reaction Rh(cod)(Cp)* → Rh(Cp)* + cod* on Rh(211), cod: 1,5-cyclooctadiene by harmonic transition-state theory on rev-vdW-DF2 (remark: this method missed its lab check on barriers; an adsorbate's ring lies on the surface, and has nearly left its metal; DFT didn't follow the whole path) → log10 kf(200 °C) in s⁻¹ 8.7, log10 kf(300 °C) in s⁻¹ 9.5, log10 kf(400 °C) in s⁻¹ 10.0, log10 of the reverse rate coefficient in s⁻¹ per surface site at 300 °C, for unit coverages of the reacting species -4.2
reaction HfHCp(NH)Cl* → HfCp(NH)Cl* + H* on Hf/N-terminated HfN(100) by harmonic transition-state theory on rev-vdW-DF2 (remark: this method missed its lab check on barriers) → log10 kf(200 °C) in s⁻¹ 6.1, log10 kf(300 °C) in s⁻¹ 7.3, log10 kf(400 °C) in s⁻¹ 8.2, log10 of the reverse rate coefficient in s⁻¹ per surface site at 300 °C, for unit coverages of the reacting species 10.6
the reaction CH3OH* → CH3* + OH* on Ru(0001) precovered with 2.9 PF3 per nm², 1.02 nm² cell by harmonic transition-state theory on rev-vdW-DF2 (remark: this method missed its lab check on clean surfaces' barriers; the program warned about an electronic state) → log10 kf(200 °C) in s⁻¹ -3.2, log10 kf(300 °C) in s⁻¹ -0.3, log10 kf(400 °C) in s⁻¹ 1.8, log10 of the reverse rate coefficient in s⁻¹ per surface site at 300 °C, for unit coverages of the reacting species -8.0, log10 of the probability of reaction per impinging gas molecule at 300 °C, provided the layer does not block it -8.9
CH₃CH₂CHC(ads) → CH₃CHCHC(ads) + H(ads) on RuAl(110) with mixed Al/Ru termination by harmonic transition-state theory on r²SCAN+rVV10//rev-vdW-DF2 (remark: the same calculation in rev-vdW-DF2 missed its lab check on barriers; the slab's lower magnetic state isn't used) → log10 kf(200 °C) in s⁻¹ 7.2, log10 kf(300 °C) in s⁻¹ 8.0, log10 kf(400 °C) in s⁻¹ 8.7, log10 of the reverse rate coefficient in s⁻¹ per surface site at 300 °C, for unit coverages of the reacting species 3.5
the reaction HCOOH* → COOH* + H* on Mo(321) precovered with 1.2 C6H6 per nm², 1.67 nm² cell by harmonic transition-state theory on r²SCAN+rVV10//rev-vdW-DF2 (remark: the same calculation in rev-vdW-DF2 missed its lab check on clean surfaces' barriers) → log10 kf(200 °C) in s⁻¹ 10.8, log10 kf(300 °C) in s⁻¹ 11.2, log10 kf(400 °C) in s⁻¹ 11.4, log10 of the reverse rate coefficient in s⁻¹ per surface site at 300 °C, for unit coverages of the reacting species 4.1
reaction Sc(N(CH3)2)3* → Sc(N(CH3)2)2* + N(CH3)2* on Al/Sc-terminated Al3Sc(111) precovered with 5.4 C2H5 per nm², cell cross-section 2.03 nm^2 by harmonic transition-state theory on optB88-vdW//rev-vdW-DF2 (remark: the same calculation in rev-vdW-DF2 missed its lab check on clean surfaces' barriers; the layer rearranges into a higher form than its reference, and a lower one may exist; may be too fast, as any rise to the separated fragments isn't counted) → log10 kf(200 °C) in s⁻¹ -10.1, log10 kf(300 °C) in s⁻¹ -6.6, log10 kf(400 °C) in s⁻¹ -4.1, log10 of the probability of reaction per impinging gas molecule at 300 °C, provided the layer does not block it -14.1
Al(CH₃)F₂* → Al(CH₃)F* + F* on Pt(111) by harmonic transition-state theory on optB88-vdW//rev-vdW-DF2 (remark: the same calculation in rev-vdW-DF2 missed its lab check on barriers; a bond is so stretched that an adsorbate may be little more than its pieces) → log10 kf(200 °C) in s⁻¹ -3.3, log10 kf(300 °C) in s⁻¹ -0.4, log10 kf(400 °C) in s⁻¹ 1.6, log10 of the reverse rate coefficient in s⁻¹ per surface site at 300 °C, for unit coverages of the reacting species 13.1
reaction Ir(acac)(CO)2* + O* → Ir(acac)(CO)* + CO2* on Ir(111) precovered with 7.4 O per nm², 1.61 nm² cell, acac: acetylacetonate by harmonic transition-state theory on rev-vdW-DF2 (remark: this method missed its lab check on clean surfaces' barriers; the barrier may be too low, as DFT didn't follow the whole path; may be too fast, as any rise to the separated fragments isn't counted) → lg(kf/s⁻¹) at 200 °C, site-normalised, unit coverages -3.7, lg(kf/s⁻¹) at 300 °C, site-normalised, unit coverages -0.5, lg(kf/s⁻¹) at 400 °C, site-normalised, unit coverages 1.8
cleavage of iodine from surface-bound SiICH₃, with SiCH₃ and I both staying adsorbed, on Mo₅Si₃(110) terminated by silicon by harmonic transition-state theory on optB88-vdW//rev-vdW-DF2 (remark: the same calculation in rev-vdW-DF2 missed its lab check on barriers) → log10 kf(200 °C) in s⁻¹ 9.6, log10 kf(300 °C) in s⁻¹ 10.1, log10 kf(400 °C) in s⁻¹ 10.4, log10 of the reverse rate coefficient in s⁻¹ per surface site at 300 °C, for unit coverages of the reacting species 4.4
the reaction SiH3N(CH3)2* → N(CH3)2* + SiH3* on Ni/Si-terminated NiSi(111) precovered with 1.9 (EtCp) per nm², 1.54 nm² cell by harmonic transition-state theory on optB88-vdW//rev-vdW-DF2 (remark: the same calculation in rev-vdW-DF2 missed its lab check on clean surfaces' barriers; may be too fast, as any rise to the separated fragments isn't counted) → log10 kf(200 °C) in s⁻¹ 9.3, log10 kf(300 °C) in s⁻¹ 9.9, log10 kf(400 °C) in s⁻¹ 10.2
the reaction AlH2(EtCp)* → AlH(EtCp)* + H* on Al-terminated NiAl(100) by harmonic transition-state theory on RPBE//rev-vdW-DF2 (remark: an adsorbate's ring lies on the surface, and has nearly left its metal) → log10 kf(200 °C) in s⁻¹ 6.9, log10 kf(300 °C) in s⁻¹ 8.0, log10 kf(400 °C) in s⁻¹ 8.9, log10 of the reverse rate coefficient in s⁻¹ per surface site at 300 °C, for unit coverages of the reacting species 6.7
the reaction CHNH* → CH* + NH* on Al/Cu-terminated η2-CuAl(001) (axes b < c < a) by harmonic transition-state theory on rev-vdW-DF2 (remark: this method missed its lab check on barriers) → log10 kf(200 °C) in s⁻¹ -2.6, log10 kf(300 °C) in s⁻¹ 0.2, log10 kf(400 °C) in s⁻¹ 2.1, log10 of the reverse rate coefficient in s⁻¹ per surface site at 300 °C, for unit coverages of the reacting species 0.2
HCN* → CH* + N* on Al/Cu-terminated θ-CuAl₂(101) by harmonic transition-state theory on optB88-vdW//rev-vdW-DF2 (remark: the same calculation in rev-vdW-DF2 missed its lab check on barriers; the surface itself rearranges) → log10 kf(200 °C) in s⁻¹ 4.4, log10 kf(300 °C) in s⁻¹ 5.9, log10 kf(400 °C) in s⁻¹ 7.0, log10 of the reverse rate coefficient in s⁻¹ per surface site at 300 °C, for unit coverages of the reacting species 0.0, common logarithm of the reaction probability per molecule striking the surface from the gas at 300 °C 0.0
elementary step *CH₃CHC → *CH₂CHC + *H over Sc/Si-terminated ScSi(010) (lattice parameters ordered c < a < b) by harmonic transition-state theory on RPBE//rev-vdW-DF2 → log10 kf(200 °C) in s⁻¹ 4.6, log10 kf(300 °C) in s⁻¹ 6.1, log10 kf(400 °C) in s⁻¹ 7.2, log10 of the reverse rate coefficient in s⁻¹ per surface site at 300 °C, for unit coverages of the reacting species 5.0
the reaction CH3CH(CH)O* → CH3CHCH* + O* on Si/Ti-terminated C54-TiSi2(131) (axes a < b < c) by harmonic transition-state theory on rev-vdW-DF2 (remark: this method missed its lab check on barriers) → log10 kf(200 °C) in s⁻¹ 6.3, log10 kf(300 °C) in s⁻¹ 7.6, log10 kf(400 °C) in s⁻¹ 8.4, log10 of the reverse rate coefficient in s⁻¹ per surface site at 300 °C, for unit coverages of the reacting species -5.0
reaction Pt(CH3)2(CO)2* → Pt(CH2)(CH3)(CO)2* + H* on Si-terminated PtSi(011) (axes b < a < c) precovered with 3.8 CH3 per nm², cell cross-section 1.58 nm^2 by harmonic transition-state theory on rev-vdW-DF2 (remark: this method missed its lab check on clean surfaces' barriers; may be too fast, as any rise to the separated fragments isn't counted) → log10 kf(200 °C) in s⁻¹ -0.1, log10 kf(300 °C) in s⁻¹ 2.1, log10 kf(400 °C) in s⁻¹ 3.7, log10 of the probability of reaction per impinging gas molecule at 300 °C, provided the layer does not block it -5.6
reaction Si₂H₆* + Br* → SiH₃SiH₂* + HBr* on Si-terminated tetragonal WSi₂(112) precovered with 6.4 Br per nm², cell cross-section 1.24 nm^2 by harmonic transition-state theory on rev-vdW-DF2 (remark: this method missed its lab check on clean surfaces' barriers; the surface itself rearranges; the layer rearranges into a higher form than its reference, and a lower one may exist; the layer has a lower arrangement that the search missed) → lg(kf/s⁻¹) at 200 °C, site-normalised, unit coverages -8.9, lg(kf/s⁻¹) at 300 °C, site-normalised, unit coverages -5.2, lg(kf/s⁻¹) at 400 °C, site-normalised, unit coverages -2.6
formation of Co(CH₂CHCH₂)(CO)₂* and CO* from Co(CH₂CHCH₂)(CO)₃* on the Si-terminated (111) face of CoSi₂ precoated with silicon at 16.1 at./nm², cell cross-section 1.49 nm^2 by harmonic transition-state theory on rev-vdW-DF2 (remark: this method missed its lab check on clean surfaces' barriers; the barrier may be too high, as the path starts above the reactants' lowest state; only an estimate, as no saddle converged; may be too fast, as any rise to the separated fragments isn't counted) → log10 kf(200 °C) in s⁻¹ 5.3, log10 kf(300 °C) in s⁻¹ 7.0, log10 kf(400 °C) in s⁻¹ 8.2, common logarithm of the reaction probability per molecule striking the surface from the gas at 300 °C -3.2
the reaction Al(CH3CH(CH2)CH3)(acac)* → Al(CH3CH(CH2)CH3)* + acac* on Al-terminated Ni2Al3(10-11), acac: acetylacetonate by harmonic transition-state theory on optB88-vdW//rev-vdW-DF2 (remark: the same calculation in rev-vdW-DF2 missed its lab check on barriers) → log10 kf(200 °C) in s⁻¹ -2.0, log10 kf(300 °C) in s⁻¹ 0.8, log10 kf(400 °C) in s⁻¹ 2.8, log10 of the reverse rate coefficient in s⁻¹ per surface site at 300 °C, for unit coverages of the reacting species 2.8
reaction Hf(CH3)(Cp)* → Hf(Cp)* + CH3* on Si-terminated HfSi(210) (axes b < c < a) by harmonic transition-state theory on optB88-vdW//rev-vdW-DF2 (remark: the same calculation in rev-vdW-DF2 missed its lab check on barriers) → log10 kf(200 °C) in s⁻¹ -1.6, log10 kf(300 °C) in s⁻¹ 1.0, log10 kf(400 °C) in s⁻¹ 2.8, log10 of the reverse rate coefficient in s⁻¹ per surface site at 300 °C, for unit coverages of the reacting species 10.5
Ta(CH₃)₃Cl₂* → Ta(CH₃)₃Cl* + Cl* step on Si-terminated TaSi₂(101̄2) at a N(CH₃)₂ precoverage of 3.9 nm⁻², cell cross-section 1.53 nm^2 by harmonic transition-state theory on RPBE//rev-vdW-DF2 (remark: may be too fast, as any rise to the separated fragments isn't counted; the reactant is unbound in this method, so this means little) → log10 kf(200 °C) in s⁻¹ -10.6, log10 kf(300 °C) in s⁻¹ -6.7, log10 kf(400 °C) in s⁻¹ -3.9
elementary step H₂O* → H* + OH* on an Si-terminated MnP-type RhSi(011) slab (lattice setting b < a < c) carrying 12.6 preadsorbed Si per nm², cell cross-section 1.58 nm^2 by harmonic transition-state theory on optB88-vdW//rev-vdW-DF2 (remark: the same calculation in rev-vdW-DF2 missed its lab check on clean surfaces' barriers; the surface itself rearranges; the layer rearranges into a higher form than its reference, and a lower one may exist; the search may have missed a lower arrangement of the layer) → log10 kf(200 °C) in s⁻¹ 12.3, log10 kf(300 °C) in s⁻¹ 12.4, log10 kf(400 °C) in s⁻¹ 12.5, log10 of the reverse rate coefficient in s⁻¹ per surface site at 300 °C, for unit coverages of the reacting species 1.8, common logarithm of the reaction probability per molecule striking the surface from the gas at 300 °C -0.3
SiH₃Cl* → SiH₃* + Cl* on I-precovered, Si-terminated Mo₃Si(110) (5.9 I/nm²), cell cross-section 1.35 nm^2 by harmonic transition-state theory on RPBE//rev-vdW-DF2 (remark: the reactant is unbound in this method, so this means little) → log10 kf(200 °C) in s⁻¹ -13.9, log10 kf(300 °C) in s⁻¹ -9.7, log10 kf(400 °C) in s⁻¹ -6.8
MoO₂Br₂* → MoOBr₂* + O* on Br-precovered, Si-terminated tetragonal MoSi₂(112) (6.5 Br/nm²), cell cross-section 1.24 nm^2 by harmonic transition-state theory on rev-vdW-DF2 (remark: this method missed its lab check on clean surfaces' barriers; the surface itself rearranges; it may split as it lands; the layer has a lower arrangement that the search missed; the saddle has no imaginary mode on a rigid slab; may be too fast, as any rise to the separated fragments isn't counted) → log10 kf(200 °C) in s⁻¹ 0.9, log10 kf(300 °C) in s⁻¹ 3.0, log10 kf(400 °C) in s⁻¹ 4.5